Calculated properties

At the HSE06 hybrid DFT level, monoclinic GaNaO6SbY (Pc) shows a calculated band gap Eg of 4.41 eV.

According to HSE06 hybrid DFT, trigonal In8S7Se15W7 (P-3) has a calculated band gap Eg of 0.73 eV.

According to r2SCAN meta-GGA, monoclinic Co7Ga16Sc (C2/m) has a calculated band gap Eg of 0.00 eV.

According to HSE06 hybrid DFT, monoclinic Mg2O8RhSbSn (C2) has a calculated band gap Eg of 3.44 eV.

At the HSE06 hybrid DFT level, LiCuI2 (I-42d) shows a calculated band gap Eg of 3.72 eV.

According to G0W0 with spin-orbit coupling, Ac4Sb3F3 (R-3m) has a calculated band gap Eg of 0.60 eV.

At the HSE06 hybrid DFT level, Sr3Po2Br2 (R-3m) shows a calculated band gap Eg of 2.84 eV.

According to HSE06 hybrid DFT, hexagonal Cu2ScSe3TeY (P6_3mc) has a calculated band gap Eg of 1.33 eV.